First-principles data

[HSE06@PBE] cubic HfO2 in Fm-3m: calculated direct band gap = 5.615 eV [measured: HfO2 (phase not stated): smallest direct gap = 5.9 eV]
[r2SCAN] MnSe2O6 in P2_1/c: calculated electronic band gap = 1.87 eV
[PBE] Co13Y2TmC2 in P6/mmm: heat of formation = -0.15 eV per atom
[PBE] β-NiZn in Pm-3m: density of electronic states g(E) within roughly 0.2 eV on either side of the Fermi level = 0.604 states/eV per atom, mean carrier speed at the Fermi energy = 4.699 10⁵ m/s